r²SCAN predicts that hexagonal Hf2Ti [P-6m2] has a V/N of 21 A^3/atom.